Calculated properties

Task: estimate the GW (G0W0@r²SCAN) result for RbLiZn2O3 (P42/mnm).
Answer: calculated bandgap 4.38 eV